[r2SCAN+rVV10 shifted to the HSE06 gap] triclinic C13H14BrNO3S [#2]: onset of direct absorption at 1 per μm = 5.00 eV, calculated onset above band gap = 0.03 eV, onset of direct absorption at 10 per μm = 5.13 eV, direct absorption at 589 nm = 0.00 per μm, efficiency of an ideal solar cell 0.5 μm thick by direct absorption = 0.0 %
[r2SCAN shifted to the HSE06 gap] orthorhombic BiMg2VO6 [#63]: onset of direct absorption at 1 per μm = 4.70 eV, calculated onset above band gap = 0.01 eV, onset of direct absorption at 10 per μm = 5.11 eV, direct absorption at 589 nm = 0.00 per μm, efficiency of an ideal solar cell 0.5 μm thick by direct absorption = 0.0 %
[r2SCAN+U shifted to the HSE06 gap] orthorhombic LiCoMnO4 [#74]: onset of direct absorption at 1 per μm = 3.54 eV, calculated onset above band gap = 0.27 eV, onset of direct absorption at 10 per μm = 3.89 eV, direct absorption at 589 nm = 0.00 per μm, efficiency of an ideal solar cell 0.5 μm thick by direct absorption = 1.0 %
[r2SCAN+rVV10 shifted to the HSE06 gap] triclinic C6H26N4O10S2 [#2]: onset of direct absorption at 1 per μm = 8.00 eV, calculated onset above band gap = 0.54 eV, onset of direct absorption at 10 per μm = 9.22 eV, direct absorption at 589 nm = 0.00 per μm, efficiency of an ideal solar cell 0.5 μm thick by direct absorption = 0.0 %
[r2SCAN shifted to the HSE06 gap] trigonal NaScF4 [#144]: onset of direct absorption at 1 per μm = 8.91 eV, calculated onset above band gap = 0.07 eV, onset of direct absorption at 10 per μm = 9.19 eV, direct absorption at 589 nm = 0.00 per μm, efficiency of an ideal solar cell 0.5 μm thick by direct absorption = 0.0 %
[r2SCAN+rVV10 shifted to the HSE06 gap] rhombohedral NaAg2AcCl6 [#146]: onset of direct absorption at 1 per μm = 5.22 eV, calculated onset above band gap = 1.25 eV, onset of direct absorption at 10 per μm = 5.62 eV, direct absorption at 589 nm = 0.00 per μm, efficiency of an ideal solar cell 0.5 μm thick by direct absorption = 0.0 %
[r2SCAN+rVV10 shifted to the HSE06 gap] C8H12O2S [P21]: onset of direct absorption at 1 per μm = 5.65 eV, calculated onset above band gap = 0.01 eV, onset of direct absorption at 10 per μm = 5.67 eV, direct absorption at 589 nm = 0.00 per μm, efficiency of an ideal solar cell 0.5 μm thick by direct absorption = 0.0 %
[r2SCAN shifted to the HSE06 gap] monoclinic CsLaP4O12 [#4]: onset of direct absorption at 1 per μm = 7.18 eV, calculated onset above band gap = 0.01 eV, onset of direct absorption at 10 per μm = 7.69 eV, direct absorption at 589 nm = 0.00 per μm, efficiency of an ideal solar cell 0.5 μm thick by direct absorption = 0.0 %
[r2SCAN shifted to the HSE06 gap] monoclinic HoErO2Se [#11] (remark: 4f levels left out): onset of direct absorption at 1 per μm = 3.91 eV, calculated onset above band gap = 0.13 eV, onset of direct absorption at 10 per μm = 4.55 eV, direct absorption at 589 nm = 0.00 per μm, efficiency of an ideal solar cell 0.5 μm thick by direct absorption = 0.1 %
[r2SCAN shifted to the HSE06 gap] tetragonal NaPbBrF2 [#99]: onset of direct absorption at 1 per μm = 4.89 eV, calculated onset above band gap = 0.52 eV, onset of direct absorption at 10 per μm = 5.31 eV, direct absorption at 589 nm = 0.00 per μm, efficiency of an ideal solar cell 0.5 μm thick by direct absorption = 0.0 %
[r2SCAN shifted to the HSE06 gap] monoclinic Cs2C2O4 [#14]: onset of direct absorption at 1 per μm = 5.99 eV, calculated onset above band gap = 0.07 eV, onset of direct absorption at 10 per μm = 7.06 eV, direct absorption at 589 nm = 0.00 per μm, efficiency of an ideal solar cell 0.5 μm thick by direct absorption = 0.0 %
[r2SCAN shifted to the HSE06 gap] trigonal SrCaMgF6 [#163]: onset of direct absorption at 1 per μm = 9.16 eV, calculated onset above band gap = 0.10 eV, onset of direct absorption at 10 per μm = 9.72 eV, direct absorption at 589 nm = 0.00 per μm, efficiency of an ideal solar cell 0.5 μm thick by direct absorption = 0.0 %
[r2SCAN shifted to the HSE06 gap] orthorhombic CsCdInF6 [#74]: onset of direct absorption at 1 per μm = 6.67 eV, calculated onset above band gap = 1.27 eV, onset of direct absorption at 10 per μm = 7.33 eV, direct absorption at 589 nm = 0.00 per μm, efficiency of an ideal solar cell 0.5 μm thick by direct absorption = 0.0 %
[r2SCAN+rVV10 shifted to the HSE06 gap] rhombohedral Na3Tl3CdCl8 [#166]: onset of direct absorption at 1 per μm = 4.68 eV, calculated onset above band gap = 0.85 eV, onset of direct absorption at 10 per μm = 4.81 eV, direct absorption at 589 nm = 0.00 per μm, efficiency of an ideal solar cell 0.5 μm thick by direct absorption = 0.0 %
[r2SCAN shifted to the HSE06 gap] orthorhombic Li3AgS2 [#72]: onset of direct absorption at 1 per μm = 3.75 eV, calculated onset above band gap = 0.57 eV, onset of direct absorption at 10 per μm = 4.24 eV, direct absorption at 589 nm = 0.00 per μm, efficiency of an ideal solar cell 0.5 μm thick by direct absorption = 1.0 %
[r2SCAN+rVV10 shifted to the HSE06 gap] triclinic C10H12F6NO2P [#2]: onset of direct absorption at 1 per μm = 3.03 eV, calculated onset above band gap = 0.05 eV, onset of direct absorption at 10 per μm = 3.16 eV, direct absorption at 589 nm = 0.00 per μm, efficiency of an ideal solar cell 0.5 μm thick by direct absorption = 3.7 %